## cubic HfO2 (Fm-3m, No. 225)
PBE0@PBE results
calculated bandgap energy: 6.27 eV
experiment: HfO2 (phase not stated): band gap 5.8 eV

## MoN3W2 (R3, No. 146), (0001) in-plane biaxial strain of -1.6%
PBEsol results
calculated bandgap energy: 0.00 eV

## cubic perovskite CdF3Rb
GW (G₀W₀@PBE) results
calculated bandgap energy: 5.95 eV

## As2Sb2Se3Te3 (Cm, No. 8), pressure: 4.5 GPa
HSE03 results
remark: doubtful: the step to a band edge, which was taken from another method's bands, may not hold here
calculated bandgap energy: 0.00 eV

## SrAl3Ga (Cmme)
r2SCAN results
calculated bandgap energy: 0.00 eV

## β-Ge3N4 (P63/m)
HSE06 results
calculated bandgap energy: 3.47 eV

## CsSnF3 (Pm-3m)
PBEsol results
calculated bandgap energy: 1.37 eV

## Mn3Ru3In2C2 (P-4m2)
PBE results
calculated bandgap energy: 0.00 eV